| Compound | Method | E − E_start [eV] |
|---|---|---|
| Si: silicon with 1 B and 1 Si added, structure fb6aee | PBEsol | -0.37 |
| HfO2: polar orthorhombic HfO2 with 1 La and 2 O added, and 1 Hf removed, in charge state −1, structure 03c1c4 | PBEsol | -0.31 |